Computed values

reaction Ru(PhEt)(chd)* → Ru(cyclo[C(CHCH3)CHCHCHCHCH])(chd)* + H* on Ru(0001) precovered with 0.6 PhEt per nm², 1.59 nm² cell, PhEt: ethylbenzene, chd: 1,3-cyclohexadiene
functional: r2SCAN+rVV10//rev-vdW-DF2
remark: the same calculation in rev-vdW-DF2 missed its lab check on clean surfaces' barriers
activation barrier from the adsorbed reactant: 0.32 eV
energy of the transition state less that on the clean surface, both relative to the gas: 0.35 eV

the reaction WCl5* → WCl4* + Cl* on W(110)
functional: RPBE//rev-vdW-DF2
remark: it probably has a faster way to split
activation barrier from the adsorbed reactant: 0.13 eV
energy of the transition state relative to the gas-phase reactant: -3.47 eV